Calculated properties

crystal  case  functional  remark  stable charge state q at EF = EV (amorphous InGaZnO4) [e]  equilibrium defect charge in the n-type limit, EF = EC of amorphous InGaZnO4 [e]
O vacancy with added H near the amorphous SiO2/amorphous InGaZnO4 interface  at a depth of 2.2 Å in amorphous InGaZnO4 from interface 1  TASK  one site in one model; shallow levels aren't counted; the passivant doesn't stay bonded at the defect; includes a wider rearrangement of the stack; its depth differs with its charge  3  1
nitrogen substituting for oxygen together with added fluorine near the amorphous Al2O3/amorphous InGaZnO4 interface  at a depth of 0.2 Å in amorphous InGaZnO4 from interface 1  TASK  one site in one model; shallow levels aren't counted; includes a wider rearrangement of the stack; its depth differs with its charge  4  -2